DFT results

## bare Pt(111), reaction CoCp(CO)2 → Co(C5H5)(CO)* + CO* (dissociative adsorption), 1.07 nm² cell
rev-vdW-DF2//r²SCAN+rVV10 results
remark: r2SCAN+rVV10 missed its lab check on barriers; a structure isn't fully relaxed; its electronic state is in doubt
activation barrier (from the adsorbed state): 0.36 eV
transition-state energy (relative to the separated reactants): -2.29 eV
reverse barrier: 0.58 eV

## gas-phase formation of IrH(CO)3 and SiH3SiH2Cl from IrCl(CO)3 and Si2H6 via ligand exchange
ωB97X-D3(BJ) results
reaction entropy at 298 K and 1 bar: 22.4 J/(mol K)
zero-point contribution to the reaction enthalpy: 0.1 kJ/mol

## H interstitial near the 4H-SiC(11-20)/nitrided SiO2 interface, depth 3.7 Å on the 4H-SiC side of interface 1, 1-C/1-Si bonded at q = +1, 3-fold Si bonded at q = -1
hybrid DFT (HSE06) results
remark: one site in one model; this method missed its lab check
isotropic Si-29 hyperfine coupling of the atom with the most spin (charge state 0): -162.0 MHz

## cubic BN, N on the B site, charge -1, spin 1/2, about Cs symmetry, nucleus: B with 4 N at 1.55 to 1.61 Å, 3.11 Å from the atom with the most spin, mean of 2 alike
hybrid DFT (HSE06) results
quadrupole coupling eQVzz/h of ¹¹B: 0.51 MHz
field-gradient asymmetry η: 0.80
net spin on the atom (in its Voronoi cell): 0.003 electrons
net s spin on the atom (in its PAW sphere): 0.001 electrons
net p spin on the atom (in its PAW sphere): 0.002 electrons